First-principles data

When a (110) slab of Ir-Co-Ni-Al compound IrCo₂Ni₂Al₅ [P4mm, No. 99] (8.2 Å thick layer) is calculated with MS-B86bl, the density of states within about 0.2 eV of the Fermi level is 0.428 states/eV per atom, the spin polarisation near the Fermi level is 17.66 % and the largest spin moment on one atom is 1.069 μB. When barium iridium oxide (Ba₂IrO₄) [I4/mmm, No. 139] is calculated with r2SCAN, the density of states within about 0.2 eV of the Fermi level is 0.519 states/eV per atom. We ran r2SCAN on a (100) slab of Zr-Co-Sn compound Zr₂Co₂Sn (roughly 11 angstroms thick, using the ordered phase's crystallographic axes, outermost cobalt atoms replaced by iron) and found that its density of states within about 0.2 eV of the Fermi level is 0.611 states/eV per atom, its spin polarisation near the Fermi level is 16.28 % and its largest spin moment on one atom is 2.871 μB. When a (110) slab of scandium telluride (ScTe) [P4/nmm, No. 129] (14.1 Å thick layer) is calculated with PBEsol, the density of states within about 0.2 eV of the Fermi level is 0.656 states/eV per atom. When a (001) film of Pt2SnBi (about 15 Å thick ({10-10} on the underlying hexagonal axes)) is calculated with PBEsol (remark: doubtful), the density of states within about 0.2 eV of the Fermi level is 0.455 states/eV per atom. When a (001) film of LaIr4Ge6 (about 9 Å thick (on the ordered crystal's own axes), with Si for the outermost Ge) is calculated with rev-vdW-DF2, the density of states within about 0.2 eV of the Fermi level is 0.317 states/eV per atom. We ran r2SCAN on the Pt-Cu compound Pt₄Cu [I4/m, No. 87] and found that its density of states within about 0.2 eV of the Fermi level is 1.175 states/eV per atom. When a (112̄0) slab of Ir-Ag-Cu-Al compound IrAg₂CuAl₄ [P3m1, No. 156] (4.2 Å thick layer) is calculated with PBEsol, the density of states within about 0.2 eV of the Fermi level is 0.531 states/eV per atom. We ran HISS on a (101) slab of Ga-Sn-Bi compound Ga₂SnBi₂ [I4/mmm, No. 139] (3.7 Å thick layer) (remark: doubtful) and found that its density of states within about 0.2 eV of the Fermi level is 0.521 states/eV per atom. When a (001) slab of Mg-Cu-Ga compound Mg₄CuGa [C2/c, No. 15] (9.5 Å thick layer) is calculated with SG4, the density of states within about 0.2 eV of the Fermi level is 0.428 states/eV per atom. When a CoPdGe₂Si₂(112̄0) slab [R3m, No. 160] (7.9 Å thick layer) is calculated with SG4, the density of states within about 0.2 eV of the Fermi level is 0.485 states/eV per atom. When a (112̄0) slab of vanadium molybdenum chromium nitride (VMo₂CrN₄) [P3m1, No. 156] (4.2 Å thick layer) is calculated with r2SCAN+rVV10, the density of states within about 0.2 eV of the Fermi level is 0.600 states/eV per atom. When scandium indium selenide (ScIn₂Se₄) [R3̄m, No. 166] is calculated with LDA, the density of states within about 0.2 eV of the Fermi level is 0.507 states/eV per atom. We ran r2SCAN on a (010) slab of copper bismuth sulfide (Cu₃BiS₄) [Pmn2₁, No. 31] (13.0 Å thick layer) and found that its density of states within about 0.2 eV of the Fermi level is 0.739 states/eV per atom. When a (0001) slab of Np-Pd compound NpPd₃ [P6₃/mmc, No. 194] (16.5 Å thick layer) is calculated with PBEsol, the density of states within about 0.2 eV of the Fermi level is 2.217 states/eV per atom, the spin polarisation near the Fermi level is 89.68 % and the largest spin moment on one atom is 3.444 μB. We ran HSE12s on a (110) slab of Au-Cu-Zn compound AuCu₂Zn [Pmm2, No. 25] (4.3 Å thick layer) (remark: doubtful) and found that its density of states within about 0.2 eV of the Fermi level is 0.253 states/eV per atom. When barium zirconium palladium antimonide (BaZrPd₂Sb₂) [P3̄m1, No. 164] is calculated with r2SCAN, the density of states within about 0.2 eV of the Fermi level is 0.439 states/eV per atom. We ran mBEEF on a (010) slab of La-Ni-Zn compound LaNi₂Zn₅ [Immm, No. 71] (10.8 Å thick layer) and found that its density of states within about 0.2 eV of the Fermi level is 0.495 states/eV per atom. We ran r2SCAN on the Zr-Au compound ZrAu [P4/nmm, No. 129] and found that its density of states within about 0.2 eV of the Fermi level is 0.509 states/eV per atom and its mean Fermi velocity is 5.158 10⁵ m/s. We ran vdW-DF2 on a (110) slab of Sr-Ni compound Sr₂Ni₃ (roughly 9 Å in thickness, outermost Sr sites occupied by Ba) and found that its density of states within about 0.2 eV of the Fermi level is 0.870 states/eV per atom. When the (110) surface of Y3PdCu2 [P4/mmm] (9.7 Å film) is calculated with r2SCAN+SOC, the density of states within about 0.2 eV of the Fermi level is 0.807 states/eV per atom. When a (010) slab of Pt-Ni compound PtNi₂ (roughly 11 Å in thickness, outermost Ni sites occupied by Pd) is calculated with r2SCAN, the density of states within about 0.2 eV of the Fermi level is 0.989 states/eV per atom, the spin polarisation near the Fermi level is -64.06 % and the largest spin moment on one atom is 1.004 μB. When a (112̄0) slab of rubidium platinum arsenide (Rb₄PtAs₂) [R3̄m, No. 166] (14.5 Å thick layer) is calculated with PBEsol, the density of states within about 0.2 eV of the Fermi level is 0.931 states/eV per atom. We ran PBEsol on the Ag-Cu-Zn compound Ag₄CuZn₅ [P4/mmm, No. 123] and found that its density of states within about 0.2 eV of the Fermi level is 0.255 states/eV per atom.